DFT results

We ran r2SCAN+rVV10 on the (100) surface of Hg2CdTe2S (Cmc21) and found that its specific surface energy is 0.23 J m-2.
We ran r2SCAN on the (221) surface of FeSi (Pm-3m) (no spin) and found that its specific surface energy is 2.39 J m-2.
When the (100) surface of BeAl2S4 (I-4) is calculated with r2SCAN, the specific surface energy is 0.68 J m-2.
We ran r2SCAN on the CaRhIn (100) surface (Pnma, orthorhombic) and found that its specific surface energy is 1.00 J m-2.